DFT results

GGA-PBE predicts that orthorhombic HfTa2Nb2C5 (Imm2) (+1% biaxial strain in the (001) plane) has a longest distance from Hf to its first shell of neighbours of 2.293 Å and a strain normal to the (001) plane of -0.555 %.
PBE+D3(BJ) gives hexagonal Hg2AsF (P-6m2) (-0.75% biaxial strain in the (0001) plane) a density of states within about 0.2 eV of the Fermi level of 0.257 states/eV per atom and a mean Fermi velocity of 6.071 10⁵ m/s.